* ZnTlCsCl₄ (P2₁/m): r2SCAN with spin–orbit coupling valence-band spin-splitting energy 0.00 meV, valence-band spin-splitting coefficient α 0.00 eV Å, conduction-band spin splitting 0.00 meV, CB spin-splitting coefficient α 0.00 eV Å